Calculated properties

We ran HSE06-D3(BJ)//r2SCAN+rVV10 on the reaction Mo(NtBu)2(NMe2)2 → Mo(NtBu)2(NMe2)* + NMe2* (Mo(NtBu)2(NMe2)2 = bis(tert-butylimido)bis(dimethylamido)molybdenum) on amorphous WO₃ slab with a surface OH density of 4.1 per nm², modeling the native oxide on tungsten (1.46 nm² supercell) (remark: not checked against measurements; one patch of a glass that a learned potential made) and found that its E(adsorbed products) − E(separated reactants) is -1.48 eV.